Formula	Space group	Theory	Result
Co3 Cu1 Pd2 Se8	R3m, No. 160	DFT-r2SCAN	nearest-neighbour bond length d(Co–Se) 2.36 Å; nearest-neighbour bond length d(Cu–Se) 2.39 Å; nearest-neighbour bond length d(Pd–Se) 2.43 Å
ZrTi2Ru	Immm	DFT-r2SCAN	nearest-neighbour bond length d(Ti–Ru) 2.63 Å; nearest-neighbour bond length d(Zr–Ru) 2.81 Å
MnUF6·3H2O	C2/c, No. 15	r2SCAN+U	nearest-neighbour bond length d(O–H) 0.97 Å; nearest-neighbour bond length d(H–F) 1.70 Å; nearest-neighbour bond length d(Mn–F) 2.08 Å; nearest-neighbour bond length d(U–F) 2.24 Å
La1 Mn1 Rh1 Si2	I-4m2, No. 119	DFT-r2SCAN	nearest-neighbour bond length d(Mn–Si) 2.46 Å; nearest-neighbour bond length d(Rh–Si) 2.46 Å; nearest-neighbour bond length d(La–Si) 3.18 Å